Computed values

With r²SCAN, we obtain for a complex of substitutional C on the O site and an interstitial H atom in monoclinic hafnium oxide in P21/c (on the O site with 3 Hf neighbours at a mean 2.08 Å, net spin 0 μB at charge +3 and 1 μB at charge +2, in a metastable form at charge +3) (remark: it has rearranged away from the named sites; one charge is never the lowest (negative U); from an extrapolated curve; such values missed their lab check) a relaxation energy (charge +2, from the geometry of charge +3) of 3.72 eV.